* CdZn₂Mg₂O₅ (No. 8): DFT-PBEsol incompressibility 124 GPa
* CdAgCuSiSe₂Te₂ (No. 1): PBEsol0 incompressibility 58 GPa
* Pt₄Ir (No. 87), uniaxial [110] strain of +1%: MACE-MPA-0 (machine-learned potential) mean atomic volume 15.4 Å3/atom
* AlRh₂Ti (No. 225): DFT (r2SCAN) calculated energy gap 0.00 eV
* GaMoOBr₄ (No. 5): r2SCAN+rVV10 net magnetic moment μ 0.14 Bohr magnetons per atom
* WNbCN (No. 109): vdW-DF2 mean atomic volume 11.8 Å3/atom
* CaNaAt₃ (No. 194): LAK mean atomic volume 49.3 Å3/atom
* ScLuO₂ (No. 166): hybrid DFT (HSE06) mean atomic volume 16.0 Å3/atom
* ordered LaSe₀.₇₅S₀.₂₅ (No. 221): DFT-PBEsol GH 37.69 GPa, Hill Young's modulus EH 97.79 GPa, c11 201.2 GPa, c12 20.06 GPa, c44 18.99 GPa, Poisson's ratio (Hill) 0.297
* BaPdGaSi2 (I4mm): DFT-PBEsol electron-phonon resistivity at 300 K 29.4 μΩ-cm
* RhIr₂ (No. 71): DFT (r2SCAN) mean atomic volume 14.0 Å3/atom
* Ba₄Te₃O (No. 221): optB86b-vdW mean atomic volume 38.8 Å3/atom
* Au₂ScLuO₆ (No. 10): DFT (r2SCAN) (remark: without LO-TO splitting) maximum zone-center phonon frequency (no LO-TO splitting) 771 cm^-1
* SnSi6C (P3m1), at 5 GPa: DFT-PBEsol mean atomic volume 18.0 Å3/atom
* Ga₂MgSiP₄ (No. 121): DFT (r2SCAN) (remark: without LO-TO splitting) maximum zone-center phonon frequency (no LO-TO splitting) 472 cm^-1
* ZnSc₃C (No. 176): DFT-PBEsol calculated energy gap 0.00 eV